Calculated properties

We ran DFT (LDA) on Ge at the Si position in A15 Nb₃Si (1 in 8) (remark: doubtful: it includes the strain energy of another functional's geometry) and found that its substitution energy is 0.3 eV.
We ran DFT-HSE06 on B at the Si position in ZnCuAgSiTe₄ in I-4 (1 in 4) (remark: doubtful: it includes the strain energy of another functional's geometry) and found that its substitution energy is 1.6 eV.
We ran DFT-PBEsol on C at the N position in Fe₂Ca₂Ge₂N in C2/m (1 in 4) and found that its substitution energy is 1.5 eV.
When Ti at the La position in WAlLaO₆ in P312 (1 in 6) is calculated with DFT-HSE06, the substitution energy is 3.9 eV.
We ran r2SCAN+rVV10+SOC on Sb substituting for Sn in SrSnGeO5 in C2/c (1 in 4) and found that its substitution energy is 2.3 eV.
We ran DFT-r2SCAN on Ga substituting for Zn in Cu3Zn in I4/mmm (1 in 9) and found that its substitution energy is -0.1 eV.
When Cd at the Au position in Cu₂AuSbS₄ in I-42m (1 in 4) is calculated with AM05 (remark: doubtful: it includes the strain energy of another functional's geometry), the substitution energy is -1.4 eV.
When Cd at the Al position in AlSb (aluminum antimonide) in Pa-3 (1 in 16) is calculated with DFT-PBEsol, the substitution energy is 0.2 eV.